Relaxed structures from a DFT study of these cases:
- methoxo(methyl)bis(methylcyclopentadienyl)hafnium adsorbed on Si(100)-(2×1), with one Cl on each dimer atom
- the reaction Cl* + Hf(MeCp)2Me(OMe) → Me* + Hf(MeCp)2Cl(OMe) (Hf(MeCp)2Me(OMe) = methoxo(methyl)bis(methylcyclopentadienyl)hafnium) on Si(100)-(2×1), with one Cl on each dimer atom
- the reaction Hf(MeCp)2Me(OMe) → HfC13H17O(Cl)* + CH3* (in which the surface's Si-Cl bond parts, with what it took from the surface in brackets; Hf(MeCp)2Me(OMe) = methoxo(methyl)bis(methylcyclopentadienyl)hafnium) on Si(100)-(2×1), with one Cl on each dimer atom

They can include metastable forms and reference structures, such as a clean host or a free molecule. Learned potentials proposed many of the starting structures, and made any amorphous part.

A slab (14 C, 8 Cl, 36 H, 1 Hf, 1 O and 56 Si atoms), relaxed in r2SCAN+rVV10 with the first 32 atoms held:
116
Lattice="10.8715 0 0 0 10.8715 0 0 0 32.5" pbc="T T F"
H 0.805 0.805 6.004
H 6.24 0.804 6
H 1.913 1.913 6.004
H 7.35 1.914 6
H 3.523 3.523 6.004
H 8.958 3.522 6
H 4.63 4.63 6.004
H 10.068 4.632 6
H 0.804 6.24 6
H 6.241 6.241 6.004
H 7.348 7.348 6.004
H 1.914 7.35 6
H 3.522 8.958 6
H 8.959 8.959 6.004
H 4.632 10.068 6
H 10.066 10.066 6.004
Si 0 0 6.927
Si 5.436 0 6.927
Si 2.718 2.718 6.927
Si 8.154 2.718 6.927
Si 0 5.436 6.927
Si 5.436 5.436 6.927
Si 2.718 8.154 6.927
Si 8.154 8.154 6.927
Si 4.077 1.359 8.286
Si 9.513 1.359 8.286
Si 1.359 4.077 8.286
Si 6.795 4.077 8.286
Si 4.077 6.795 8.286
Si 9.513 6.795 8.286
Si 1.359 9.513 8.286
Si 6.795 9.513 8.286
Si 8.133 0.022 9.642
Si 5.458 2.697 9.643
Si 10.85 2.74 9.642
Si 8.175 5.415 9.643
Si 2.696 5.458 9.642
Si 0.022 8.132 9.643
Si 5.414 8.176 9.641
Si 2.74 10.849 9.643
Si 1.357 1.358 10.921
Si 4.076 4.078 10.922
Si 6.794 6.798 10.921
Si 9.513 9.513 10.922
Si 6.797 1.359 11.076
Si 9.515 4.077 11.076
Si 1.359 6.794 11.078
Si 4.076 9.511 11.076
Si 10.87 0 12.245
Si 2.716 2.718 12.24
Si 5.434 5.441 12.242
Si 8.154 8.155 12.244
Si 8.158 2.718 12.472
Si 0 5.435 12.476
Si 2.718 8.152 12.475
Si 5.438 10.869 12.469
Si 9.578 1.293 13.728
Si 4.013 1.422 13.713
Si 1.424 4.007 13.725
Si 6.734 4.148 13.714
Si 4.142 6.729 13.731
Si 9.446 6.861 13.725
Si 6.861 9.448 13.725
Si 1.293 9.577 13.723
Si 2.222 0.5 14.93
Si 0.508 2.208 14.941
Si 4.942 3.218 14.917
Si 3.227 4.92 14.932
Si 7.649 5.94 14.94
Si 5.94 7.653 14.941
Si 10.363 8.661 14.935
Si 8.653 10.371 14.944
Cl 5.465 2.717 16.842
Cl 0.015 2.682 16.883
Cl 2.738 5.378 16.881
Cl 8.148 5.44 16.872
Cl 5.451 8.164 16.875
Cl 10.855 8.167 16.875
Cl 2.743 10.866 16.86
Cl 8.16 10.859 16.883
H 2.806 8.096 18.121
H 5.338 0.149 18.431
H 1.938 1.892 19.169
C 2.694 8.047 19.21
H 0.809 10.337 19.178
H 1.621 8.104 19.437
C 5.407 0.434 19.471
H 4.421 2.434 19.513
H 3.059 7.066 19.54
H 5.976 8.499 19.772
O 3.419 9.059 19.826
H 7.569 9.258 19.81
C 1.705 1.307 20.046
C 4.91 1.631 20.042
C 1.092 0.032 20.054
C 6.616 9.176 20.34
C 5.974 10.515 20.501
Hf 3.459 10.662 20.925
H 6.811 8.72 21.311
C 5.165 1.586 21.432
C 1.913 1.694 21.394
H 10.194 9.078 21.443
C 0.939 10.481 21.393
H 0.909 8.327 21.589
C 5.814 0.361 21.709
H 2.348 2.623 21.728
C 0.321 9.204 21.867
C 1.455 0.644 22.217
H 4.903 2.343 22.155
H 6.135 0.022 22.682
H 4.527 8.903 22.847
C 3.667 9.581 22.893
H 0.227 9.203 22.953
H 2.786 8.97 23.11
H 1.489 0.618 23.296
H 3.823 10.236 23.757

A slab (14 C, 8 Cl, 36 H, 1 Hf, 1 O and 56 Si atoms), relaxed in r2SCAN+rVV10 with the first 32 atoms held:
116
Lattice="10.8715 0 0 0 10.8715 0 0 0 32.5" pbc="T T F"
H 0.805 0.805 6.004
H 6.24 0.804 6
H 1.913 1.913 6.004
H 7.35 1.914 6
H 3.523 3.523 6.004
H 8.958 3.522 6
H 4.63 4.63 6.004
H 10.068 4.632 6
H 0.804 6.24 6
H 6.241 6.241 6.004
H 7.348 7.348 6.004
H 1.914 7.35 6
H 3.522 8.958 6
H 8.959 8.959 6.004
H 4.632 10.068 6
H 10.066 10.066 6.004
Si 0 0 6.927
Si 5.436 0 6.927
Si 2.718 2.718 6.927
Si 8.154 2.718 6.927
Si 0 5.436 6.927
Si 5.436 5.436 6.927
Si 2.718 8.154 6.927
Si 8.154 8.154 6.927
Si 4.077 1.359 8.286
Si 9.513 1.359 8.286
Si 1.359 4.077 8.286
Si 6.795 4.077 8.286
Si 4.077 6.795 8.286
Si 9.513 6.795 8.286
Si 1.359 9.513 8.286
Si 6.795 9.513 8.286
Si 8.132 0.022 9.644
Si 5.457 2.697 9.643
Si 10.849 2.74 9.641
Si 8.175 5.415 9.643
Si 2.697 5.457 9.644
Si 0.022 8.132 9.643
Si 5.414 8.175 9.642
Si 2.74 10.85 9.642
Si 1.359 1.361 10.919
Si 4.078 4.078 10.925
Si 6.793 6.795 10.923
Si 9.513 9.512 10.923
Si 6.795 1.36 11.078
Si 9.512 4.076 11.076
Si 1.359 6.795 11.077
Si 4.079 9.513 11.076
Si 0.002 0.002 12.241
Si 2.717 2.718 12.243
Si 5.436 5.438 12.249
Si 8.151 8.154 12.244
Si 5.436 0 12.474
Si 8.153 2.719 12.476
Si 10.87 5.434 12.472
Si 2.721 8.153 12.472
Si 9.579 1.293 13.723
Si 4.009 1.423 13.723
Si 1.424 4.012 13.724
Si 6.729 4.144 13.731
Si 4.142 6.731 13.729
Si 9.443 6.855 13.721
Si 6.86 9.448 13.727
Si 1.298 9.581 13.718
Si 2.215 0.503 14.941
Si 0.505 2.213 14.933
Si 4.926 3.221 14.934
Si 3.219 4.933 14.94
Si 7.647 5.944 14.946
Si 5.936 7.656 14.944
Si 10.374 8.651 14.92
Si 8.666 10.362 14.933
Cl 0.019 8.149 16.848
Cl 2.698 0.016 16.881
Cl 0.013 2.705 16.871
Cl 5.413 2.714 16.868
Cl 2.728 5.422 16.878
Cl 8.141 5.456 16.886
Cl 5.443 8.168 16.877
Cl 8.208 10.846 16.883
H 8.204 2.607 18.218
H 10.693 0.006 18.525
H 5.998 0.253 18.59
H 7.4 8.783 19.179
C 8.046 2.717 19.297
H 7 3.006 19.457
H 4.561 10.583 19.455
C 5.543 0.179 19.578
H 8.678 3.545 19.647
H 10.215 8.477 19.626
C 10.82 10.62 19.567
H 1.686 2.162 19.852
H 10.859 2.625 19.873
H 5.381 1.19 19.955
O 8.354 1.545 19.969
C 10.562 9.356 20.147
C 7.231 9.163 20.178
C 0.754 2.068 20.416
C 6.382 10.25 20.517
C 0.371 0.635 20.587
Hf 8.805 0.022 21.057
H 0.898 2.552 21.383
C 7.754 8.616 21.381
H 8.417 7.768 21.452
C 10.823 9.454 21.534
C 0.364 10.778 21.8
C 6.451 10.413 21.913
H 10.716 8.664 22.262
C 7.295 9.402 22.449
H 5.946 0.309 22.479
H 0.626 0.306 22.768
H 9.6 1.998 22.912
C 8.861 1.192 22.983
H 7.889 1.659 23.167
H 7.54 9.272 23.492
H 9.11 0.606 23.873

A slab (14 C, 8 Cl, 36 H, 1 Hf, 1 O and 56 Si atoms), relaxed in r2SCAN+rVV10 with the first 32 atoms held:
116
Lattice="10.8715 0 0 0 10.8715 0 0 0 32.5" pbc="T T F"
H 0.805 0.805 6.004
H 6.24 0.804 6
H 1.913 1.913 6.004
H 7.35 1.914 6
H 3.523 3.523 6.004
H 8.958 3.522 6
H 4.63 4.63 6.004
H 10.068 4.632 6
H 0.804 6.24 6
H 6.241 6.241 6.004
H 7.348 7.348 6.004
H 1.914 7.35 6
H 3.522 8.958 6
H 8.959 8.959 6.004
H 4.632 10.068 6
H 10.066 10.066 6.004
Si 0 0 6.927
Si 5.436 0 6.927
Si 2.718 2.718 6.927
Si 8.154 2.718 6.927
Si 0 5.436 6.927
Si 5.436 5.436 6.927
Si 2.718 8.154 6.927
Si 8.154 8.154 6.927
Si 4.077 1.359 8.286
Si 9.513 1.359 8.286
Si 1.359 4.077 8.286
Si 6.795 4.077 8.286
Si 4.077 6.795 8.286
Si 9.513 6.795 8.286
Si 1.359 9.513 8.286
Si 6.795 9.513 8.286
Si 8.132 0.022 9.643
Si 5.457 2.696 9.642
Si 10.85 2.739 9.644
Si 8.176 5.414 9.642
Si 2.696 5.457 9.642
Si 0.022 8.132 9.641
Si 5.414 8.176 9.644
Si 2.74 10.851 9.642
Si 1.36 1.358 10.924
Si 4.076 4.076 10.921
Si 6.797 6.795 10.922
Si 9.515 9.513 10.92
Si 6.794 1.359 11.076
Si 9.51 4.076 11.078
Si 1.359 6.795 11.075
Si 4.078 9.516 11.077
Si 2.718 2.718 12.245
Si 5.438 5.433 12.24
Si 8.157 8.155 12.242
Si 0.001 10.869 12.245
Si 5.436 0.004 12.476
Si 8.15 2.717 12.476
Si 10.869 5.437 12.47
Si 2.717 8.157 12.469
Si 9.576 1.29 13.724
Si 4.013 1.429 13.731
Si 1.42 4.012 13.72
Si 6.724 4.14 13.728
Si 4.144 6.732 13.712
Si 9.447 6.86 13.723
Si 6.864 9.449 13.721
Si 1.294 9.575 13.728
Si 2.213 0.505 14.936
Si 0.502 2.212 14.931
Si 4.918 3.236 14.946
Si 3.209 4.95 14.928
Si 7.651 5.935 14.934
Si 5.945 7.647 14.923
Si 10.372 8.651 14.943
Si 8.661 10.363 14.941
Cl 2.683 5.503 16.84
Cl 2.698 0.031 16.883
Cl 0.006 2.693 16.871
Cl 5.39 2.761 16.896
Cl 8.155 5.447 16.866
Cl 0.002 8.145 16.875
Cl 5.459 8.143 16.863
Cl 8.163 10.861 16.878
H 2.775 8.288 18.356
H 0.033 4.924 18.535
H 2.252 3.514 18.882
H 4.43 5.246 19.141
H 9.972 6.285 19.15
C 10.467 5.354 19.442
C 3.014 8.013 19.389
H 4.096 7.842 19.451
H 9.686 4.667 19.785
O 2.314 6.872 19.757
H 9.723 8.55 19.88
H 0.497 9.181 19.909
C 2.275 3.643 19.954
H 5.335 4.032 20.044
H 2.771 8.869 20.034
C 4.58 4.819 20.133
C 10.515 8.915 20.535
H 0.35 2.717 20.596
C 3.308 4.266 20.684
H 4.988 5.596 20.781
C 1.266 3.223 20.862
Hf 1.243 5.763 20.924
H 10.155 9.835 21.005
H 9.096 6.565 21.566
C 0 7.897 21.568
C 2.912 4.274 22.045
C 10.063 6.809 21.977
C 1.667 3.596 22.156
C 1.185 7.846 22.342
H 2.019 8.529 22.259
H 3.496 4.673 22.862
C 10.738 6.095 22.991
H 1.122 3.419 23.07
C 1.11 6.736 23.214
H 10.368 5.221 23.505
H 1.858 6.442 23.933

A slab (14 C, 8 Cl, 36 H, 1 Hf, 1 O and 56 Si atoms), relaxed in r2SCAN+rVV10 with the first 32 atoms held:
116
Lattice="10.8715 0 0 0 10.8715 0 0 0 32.5" pbc="T T F"
H 0.805 0.805 6.004
H 6.24 0.804 6
H 1.913 1.913 6.004
H 7.35 1.914 6
H 3.523 3.523 6.004
H 8.958 3.522 6
H 4.63 4.63 6.004
H 10.068 4.632 6
H 0.804 6.24 6
H 6.241 6.241 6.004
H 7.348 7.348 6.004
H 1.914 7.35 6
H 3.522 8.958 6
H 8.959 8.959 6.004
H 4.632 10.068 6
H 10.066 10.066 6.004
Si 0 0 6.927
Si 5.436 0 6.927
Si 2.718 2.718 6.927
Si 8.154 2.718 6.927
Si 0 5.436 6.927
Si 5.436 5.436 6.927
Si 2.718 8.154 6.927
Si 8.154 8.154 6.927
Si 4.077 1.359 8.286
Si 9.513 1.359 8.286
Si 1.359 4.077 8.286
Si 6.795 4.077 8.286
Si 4.077 6.795 8.286
Si 9.513 6.795 8.286
Si 1.359 9.513 8.286
Si 6.795 9.513 8.286
Si 8.131 0.022 9.642
Si 5.458 2.696 9.642
Si 10.851 2.739 9.642
Si 8.176 5.414 9.644
Si 2.696 5.46 9.642
Si 0.021 8.132 9.642
Si 5.414 8.175 9.643
Si 2.74 10.85 9.644
Si 1.358 1.359 10.923
Si 4.076 4.078 10.918
Si 6.795 6.795 10.924
Si 9.512 9.513 10.92
Si 6.795 1.359 11.077
Si 9.514 4.075 11.077
Si 1.359 6.796 11.078
Si 4.078 9.512 11.078
Si 2.721 2.72 12.241
Si 5.435 5.434 12.244
Si 8.154 8.154 12.245
Si 0 10.868 12.242
Si 5.434 0.004 12.474
Si 8.158 2.714 12.475
Si 0.002 5.433 12.473
Si 2.713 8.159 12.475
Si 9.583 1.29 13.726
Si 3.992 1.413 13.723
Si 1.424 4.007 13.724
Si 6.732 4.14 13.724
Si 4.138 6.728 13.722
Si 9.45 6.859 13.723
Si 6.863 9.452 13.725
Si 1.302 9.598 13.727
Si 0.523 2.195 14.929
Si 4.928 3.212 14.918
Si 3.222 4.928 14.936
Si 7.652 5.939 14.935
Si 5.941 7.647 14.925
Si 10.381 8.655 14.926
Si 8.665 10.363 14.942
Si 2.231 0.49 14.992
C 2.682 0.061 16.755
H 3.366 10.081 16.772
Cl 5.424 2.715 16.87
Cl 10.869 2.707 16.865
Cl 2.743 5.404 16.888
Cl 8.14 5.447 16.876
Cl 5.431 8.132 16.871
Cl 0.025 8.155 16.862
Cl 8.18 10.846 16.886
H 3.173 0.912 17.231
H 1.786 10.684 17.328
H 2.43 8.698 18.696
H 2.001 2.392 18.927
H 4.608 10.245 18.997
Cl 0.287 10.694 19.546
C 2.95 8.894 19.621
H 4.499 1.769 19.698
C 4.087 9.717 19.781
C 2.354 2.291 19.942
C 3.656 1.956 20.346
H 0.631 7.611 20.433
C 2.575 8.378 20.887
Hf 2.217 0.01 21.004
C 1.563 2.461 21.112
H 0.512 2.709 21.129
H 1.743 6.42 21.117
C 1.428 7.466 21.164
C 4.424 9.72 21.158
H 5.248 10.252 21.608
C 3.666 1.887 21.767
C 3.496 8.893 21.832
C 2.379 2.249 22.242
H 1.017 7.653 22.157
H 4.525 1.677 22.387
H 10.023 10.152 22.62
O 1.181 10.427 22.594
H 10.534 0.958 22.85
H 3.454 8.723 22.897
C 10.79 10.787 23.08
C 1.993 2.394 23.677
H 0.951 2.697 23.775
H 2.126 1.46 24.225
H 2.609 3.157 24.157
H 10.75 10.652 24.166

A slab (14 C, 8 Cl, 36 H, 1 Hf, 1 O and 56 Si atoms), relaxed in r2SCAN+rVV10 with the first 32 atoms held:
116
Lattice="10.8715 0 0 0 10.8715 0 0 0 32.5" pbc="T T F"
H 0.805 0.805 6.004
H 6.24 0.804 6
H 1.913 1.913 6.004
H 7.35 1.914 6
H 3.523 3.523 6.004
H 8.958 3.522 6
H 4.63 4.63 6.004
H 10.068 4.632 6
H 0.804 6.24 6
H 6.241 6.241 6.004
H 7.348 7.348 6.004
H 1.914 7.35 6
H 3.522 8.958 6
H 8.959 8.959 6.004
H 4.632 10.068 6
H 10.066 10.066 6.004
Si 0 0 6.927
Si 5.436 0 6.927
Si 2.718 2.718 6.927
Si 8.154 2.718 6.927
Si 0 5.436 6.927
Si 5.436 5.436 6.927
Si 2.718 8.154 6.927
Si 8.154 8.154 6.927
Si 4.077 1.359 8.286
Si 9.513 1.359 8.286
Si 1.359 4.077 8.286
Si 6.795 4.077 8.286
Si 4.077 6.795 8.286
Si 9.513 6.795 8.286
Si 1.359 9.513 8.286
Si 6.795 9.513 8.286
Si 8.133 0.021 9.642
Si 5.458 2.695 9.643
Si 10.851 2.739 9.642
Si 8.176 5.414 9.643
Si 2.696 5.458 9.642
Si 0.022 8.132 9.644
Si 5.414 8.176 9.641
Si 2.74 10.85 9.644
Si 1.358 1.359 10.924
Si 4.076 4.077 10.921
Si 6.795 6.797 10.92
Si 9.513 9.513 10.924
Si 6.796 1.356 11.077
Si 9.515 4.076 11.076
Si 1.361 6.795 11.077
Si 4.078 9.512 11.077
Si 0 0 12.248
Si 2.718 2.719 12.244
Si 5.434 5.439 12.239
Si 8.153 8.154 12.245
Si 8.157 2.714 12.471
Si 0.002 5.435 12.473
Si 2.72 8.153 12.476
Si 5.438 10.868 12.475
Si 9.575 1.29 13.731
Si 4.012 1.421 13.721
Si 1.426 4.012 13.727
Si 6.732 4.144 13.71
Si 4.144 6.728 13.728
Si 9.449 6.859 13.721
Si 6.861 9.444 13.731
Si 1.296 9.578 13.726
Si 2.217 0.503 14.939
Si 0.505 2.213 14.935
Si 4.937 3.224 14.918
Si 3.224 4.93 14.942
Si 7.656 5.93 14.933
Si 5.944 7.642 14.943
Si 10.369 8.655 14.935
Si 8.657 10.363 14.947
Cl 5.465 2.732 16.848
Cl 2.715 0.015 16.877
Cl 0.018 2.706 16.875
Cl 2.749 5.408 16.89
Cl 8.165 5.408 16.86
Cl 5.448 8.124 16.881
Cl 10.862 8.151 16.869
Cl 8.172 10.84 16.89
H 8.385 2.576 18.468
H 10.681 5.341 18.536
H 5.859 5.58 18.79
H 7.933 7.463 18.949
H 5.902 2.359 19.46
C 8.129 2.376 19.499
C 10.442 5.733 19.534
H 10.38 6.826 19.458
H 0.021 3.025 19.821
H 6.903 8.648 19.751
C 5.962 5.675 19.862
C 7.524 7.762 19.914
H 0.041 1.277 20.043
C 6.818 2.277 20.022
O 9.254 5.2 20.011
H 0.402 5.488 20.205
C 10.54 2.216 20.463
C 6.728 6.664 20.539
C 9.05 2.204 20.562
H 4.644 4.05 20.634
H 8.354 8.059 20.557
C 5.309 4.875 20.836
Hf 7.797 4.389 20.971
C 6.918 2.055 21.414
H 0.125 2.345 21.445
C 8.292 2.014 21.741
C 6.59 6.421 21.919
H 6.095 1.95 22.104
C 5.715 5.318 22.106
H 8.703 1.872 22.729
H 7.073 6.981 22.705
H 9.743 4.097 23.005
C 8.794 4.643 22.977
H 5.423 4.895 23.056
H 9.027 5.698 23.151
H 8.2 4.3 23.83

A slab (14 C, 8 Cl, 36 H, 1 Hf, 1 O and 56 Si atoms), relaxed in r2SCAN+rVV10 with the first 32 atoms held:
116
Lattice="10.8715 0 0 0 10.8715 0 0 0 32.5" pbc="T T F"
H 0.805 0.805 6.004
H 6.24 0.804 6
H 1.913 1.913 6.004
H 7.35 1.914 6
H 3.523 3.523 6.004
H 8.958 3.522 6
H 4.63 4.63 6.004
H 10.068 4.632 6
H 0.804 6.24 6
H 6.241 6.241 6.004
H 7.348 7.348 6.004
H 1.914 7.35 6
H 3.522 8.958 6
H 8.959 8.959 6.004
H 4.632 10.068 6
H 10.066 10.066 6.004
Si 0 0 6.927
Si 5.436 0 6.927
Si 2.718 2.718 6.927
Si 8.154 2.718 6.927
Si 0 5.436 6.927
Si 5.436 5.436 6.927
Si 2.718 8.154 6.927
Si 8.154 8.154 6.927
Si 4.077 1.359 8.286
Si 9.513 1.359 8.286
Si 1.359 4.077 8.286
Si 6.795 4.077 8.286
Si 4.077 6.795 8.286
Si 9.513 6.795 8.286
Si 1.359 9.513 8.286
Si 6.795 9.513 8.286
Si 8.132 0.023 9.642
Si 5.458 2.696 9.643
Si 10.849 2.74 9.644
Si 8.175 5.414 9.642
Si 2.696 5.458 9.642
Si 0.025 8.132 9.641
Si 5.414 8.175 9.644
Si 2.739 10.85 9.643
Si 1.358 1.358 10.924
Si 4.078 4.078 10.921
Si 6.796 6.793 10.923
Si 9.516 9.514 10.917
Si 6.794 1.359 11.078
Si 9.51 4.078 11.077
Si 1.361 6.796 11.078
Si 4.075 9.514 11.078
Si 10.869 0 12.247
Si 2.718 2.718 12.241
Si 5.433 5.437 12.245
Si 8.159 8.158 12.236
Si 8.15 2.721 12.475
Si 10.868 5.44 12.472
Si 2.722 8.15 12.477
Si 5.44 10.867 12.475
Si 9.573 1.296 13.727
Si 4.013 1.425 13.721
Si 1.421 4.013 13.719
Si 6.727 4.146 13.729
Si 4.166 6.746 13.73
Si 9.443 6.864 13.723
Si 6.855 9.425 13.718
Si 1.292 9.574 13.727
Si 2.211 0.506 14.929
Si 0.502 2.216 14.934
Si 4.926 3.226 14.939
Si 3.221 4.945 14.914
Si 7.631 5.963 14.926
Si 10.359 8.664 14.94
Si 8.641 10.368 14.926
Si 5.927 7.674 15
C 5.498 8.157 16.75
H 4.954 9.103 16.765
Cl 2.725 0.024 16.87
Cl 0.013 2.701 16.878
Cl 5.403 2.72 16.883
Cl 8.19 5.444 16.856
Cl 2.69 5.458 16.853
Cl 10.839 8.19 16.896
Cl 8.108 10.848 16.864
H 4.878 7.401 17.232
H 6.401 8.287 17.349
H 5.624 5.502 18.253
C 5.335 5.565 19.307
H 4.392 5.016 19.428
H 2.204 9.291 19.406
Cl 5.105 10.244 19.452
H 8.07 7.324 19.631
H 8.145 9.086 19.559
H 2.404 6.641 19.692
O 5.204 6.893 19.692
H 6.111 5.054 19.894
C 8.254 8.225 20.22
C 2.393 8.765 20.329
C 2.494 7.371 20.483
H 9.293 8.196 20.559
Hf 4.811 8.326 20.915
C 7.313 8.315 21.376
C 2.634 9.363 21.595
H 7.023 10.502 21.616
H 3.58 5.064 21.811
C 2.82 7.082 21.833
H 2.643 10.422 21.801
H 6.914 6.186 21.879
C 6.805 9.503 21.959
C 6.745 7.232 22.093
C 2.968 5.72 22.433
H 1.992 5.241 22.547
C 2.877 8.325 22.519
C 5.922 9.162 23.004
C 5.882 7.745 23.086
H 3.423 5.769 23.423
H 3.084 8.447 23.571
H 5.374 9.853 23.626
H 5.316 7.162 23.795

A slab (1 C, 7 Cl, 19 H and 56 Si atoms), relaxed in r2SCAN+rVV10 with the first 32 atoms held:
83
Lattice="10.8715 0 0 0 10.8715 0 0 0 32.5" pbc="T T F"
H 0.805 0.805 6.004
H 6.24 0.804 6
H 1.913 1.913 6.004
H 7.35 1.914 6
H 3.523 3.523 6.004
H 8.958 3.522 6
H 4.63 4.63 6.004
H 10.068 4.632 6
H 0.804 6.24 6
H 6.241 6.241 6.004
H 1.914 7.35 6
H 7.348 7.348 6.004
H 3.522 8.958 6
H 8.959 8.959 6.004
H 4.632 10.068 6
H 10.066 10.066 6.004
Si 0 0 6.927
Si 5.436 0 6.927
Si 2.718 2.718 6.927
Si 8.154 2.718 6.927
Si 0 5.436 6.927
Si 5.436 5.436 6.927
Si 2.718 8.154 6.927
Si 8.154 8.154 6.927
Si 4.077 1.359 8.286
Si 9.513 1.359 8.286
Si 1.359 4.077 8.286
Si 6.795 4.077 8.286
Si 4.077 6.795 8.286
Si 9.513 6.795 8.286
Si 1.359 9.513 8.286
Si 6.795 9.513 8.286
Si 8.131 0.022 9.643
Si 5.458 2.696 9.643
Si 10.849 2.74 9.644
Si 8.176 5.414 9.642
Si 2.697 5.456 9.642
Si 0.022 8.132 9.642
Si 5.414 8.176 9.644
Si 2.739 10.85 9.642
Si 1.361 1.36 10.922
Si 4.077 4.077 10.923
Si 6.794 6.793 10.922
Si 9.513 9.512 10.92
Si 6.795 1.359 11.078
Si 9.51 4.076 11.078
Si 1.36 6.794 11.075
Si 4.077 9.515 11.078
Si 0.001 0 12.241
Si 2.721 2.714 12.244
Si 5.439 5.432 12.244
Si 8.154 8.153 12.242
Si 5.431 0.008 12.478
Si 8.146 2.723 12.477
Si 0.003 5.434 12.471
Si 2.72 8.151 12.471
Si 9.578 1.296 13.72
Si 4.025 1.448 13.736
Si 1.429 4.012 13.722
Si 6.707 4.13 13.736
Si 4.142 6.725 13.721
Si 9.449 6.858 13.721
Si 6.858 9.447 13.719
Si 1.295 9.576 13.721
Si 2.222 0.505 14.92
Si 0.508 2.213 14.93
Si 3.238 4.917 14.93
Si 7.649 5.932 14.922
Si 5.942 7.646 14.929
Si 10.37 8.656 14.933
Si 8.66 10.365 14.924
Si 4.944 3.211 15.014
C 5.35 2.8 16.797
Cl 2.719 0.007 16.866
H 6.14 2.049 16.851
Cl 0.02 2.702 16.873
Cl 2.717 5.437 16.865
Cl 8.142 5.431 16.866
Cl 5.453 8.138 16.872
Cl 10.859 8.165 16.873
Cl 8.167 10.861 16.87
H 4.462 2.411 17.297
H 5.681 3.698 17.321

A molecule (13 C, 1 Cl, 17 H, 1 Hf and 1 O atoms), relaxed in r2SCAN+rVV10:
33
pbc="F F F"
Cl 1.806 1.453 -1.6
Hf 0.355 0.41 0.04
C -1.483 1.222 1.536
C -1.811 1.766 0.268
C -3.006 1.426 -0.554
C -0.785 2.666 -0.077
C 0.147 2.729 0.998
C -0.297 1.853 2.002
H -2.071 0.493 2.075
H -2.779 1.479 -1.619
H -3.822 2.124 -0.347
H -3.361 0.419 -0.335
H -0.704 3.201 -1.011
H 1.046 3.325 1.017
H 0.186 1.668 2.948
C 0.749 -1.964 0.763
C 1.853 -1.643 -0.062
C 2.203 -2.252 -1.38
C 2.59 -0.635 0.61
C 1.945 -0.33 1.825
C 0.791 -1.151 1.919
H -0.02 -2.685 0.528
H 3.047 -2.939 -1.274
H 2.488 -1.486 -2.102
H 1.367 -2.816 -1.79
H 3.477 -0.154 0.226
H 2.275 0.396 2.551
H 0.084 -1.167 2.734
C -1.267 -1.516 -2.001
O -0.825 -0.469 -1.204
H -2.346 -1.439 -2.173
H -1.068 -2.491 -1.536
H -0.762 -1.494 -2.973

A slab (14 C, 8 Cl, 36 H, 1 Hf, 1 O and 56 Si atoms), relaxed in r2SCAN+rVV10 with the first 32 atoms held:
116
Lattice="10.8715 0 0 0 10.8715 0 0 0 32.5" pbc="T T F"
H 0.805 0.805 6.004
H 6.24 0.804 6
H 1.913 1.913 6.004
H 7.35 1.914 6
H 3.523 3.523 6.004
H 8.958 3.522 6
H 4.63 4.63 6.004
H 10.068 4.632 6
H 0.804 6.24 6
H 6.241 6.241 6.004
H 1.914 7.35 6
H 7.348 7.348 6.004
H 3.522 8.958 6
H 8.959 8.959 6.004
H 4.632 10.068 6
H 10.066 10.066 6.004
Si 0 0 6.927
Si 5.436 0 6.927
Si 2.718 2.718 6.927
Si 8.154 2.718 6.927
Si 0 5.436 6.927
Si 5.436 5.436 6.927
Si 2.718 8.154 6.927
Si 8.154 8.154 6.927
Si 4.077 1.359 8.286
Si 9.513 1.359 8.286
Si 1.359 4.077 8.286
Si 6.795 4.077 8.286
Si 4.077 6.795 8.286
Si 9.513 6.795 8.286
Si 1.359 9.513 8.286
Si 6.795 9.513 8.286
Si 8.131 0.022 9.64
Si 5.457 2.697 9.645
Si 10.851 2.74 9.642
Si 8.176 5.414 9.643
Si 2.697 5.456 9.642
Si 0.023 8.13 9.643
Si 5.414 8.176 9.642
Si 2.739 10.851 9.643
Si 1.359 1.361 10.924
Si 4.076 4.077 10.926
Si 6.794 6.796 10.92
Si 9.512 9.514 10.917
Si 6.796 1.358 11.077
Si 9.514 4.077 11.077
Si 1.362 6.792 11.078
Si 4.077 9.513 11.077
Si 10.868 0 12.24
Si 5.435 5.44 12.244
Si 8.154 8.157 12.24
Si 2.716 2.719 12.25
Si 8.157 2.716 12.472
Si 0.003 5.432 12.475
Si 2.72 8.152 12.474
Si 5.437 10.87 12.474
Si 9.581 1.292 13.727
Si 4.014 1.422 13.726
Si 1.422 4.008 13.737
Si 6.731 4.142 13.716
Si 4.144 6.731 13.732
Si 9.45 6.864 13.716
Si 6.862 9.445 13.726
Si 1.29 9.577 13.716
Si 2.219 0.491 14.933
Si 4.934 3.226 14.929
Si 3.223 4.933 14.942
Si 7.661 5.934 14.926
Si 5.947 7.646 14.944
Si 10.368 8.658 14.938
Si 8.655 10.37 14.94
Si 0.505 2.205 14.951
Cl 8.206 5.419 16.844
Cl 2.739 10.797 16.844
Cl 8.143 0.002 16.872
Cl 0 2.682 16.884
Cl 5.423 2.779 16.874
Cl 2.757 5.413 16.89
Cl 5.472 8.15 16.886
Cl 10.868 8.154 16.872
H 5.553 5.549 18.493
H 2.942 2.174 18.577
H 5.093 0.744 18.851
H 7.262 2.502 19.058
H 1.991 3.49 19.253
C 2.502 2.555 19.503
C 5.826 5.278 19.518
H 6.916 5.162 19.554
H 1.733 1.838 19.811
C 5.165 0.844 19.924
H 8.223 1.278 19.89
O 5.192 4.101 19.888
C 7.46 2.049 20.031
H 1.626 5.652 20.088
H 3.262 6.311 20.084
H 5.554 6.114 20.177
C 6.222 1.463 20.623
H 3.284 10.746 20.629
H 7.883 2.818 20.679
C 2.43 6.02 20.727
C 4.204 0.385 20.866
Hf 4.143 2.923 20.998
H 2.067 6.925 21.224
H 1.106 3.59 21.703
C 2.831 4.987 21.728
C 5.886 1.433 22
C 4.659 0.731 22.15
C 2.068 3.857 22.113
H 4.836 5.668 22.411
C 4.027 4.956 22.485
H 6.497 1.827 22.8
H 4.159 0.522 23.082
C 2.782 3.136 23.093
C 4.006 3.813 23.319
H 2.452 2.232 23.581
H 4.777 3.521 24.016
